With r2SCAN on HSE06 geometries, we obtain for a Sb(N) center in beta-silicon nitride (charge -1, spin 1/2, on the N site with 3 Si at a mean 1.74 Å, about Cs symmetry, nucleus: N with 3 Si at 1.68 to 1.83 Å, 1.83 Å from the atom with the most spin, mean of 2 alike) (remark: this charge is never the stable one; in a test radical the isotropic part was over 25% off the all-electron value) an isotropic ¹⁴N hfcc of 61.6 MHz and an axial part b of the ¹⁴N hyperfine interaction (A∥ = a_iso + 2b) of 3.81 MHz.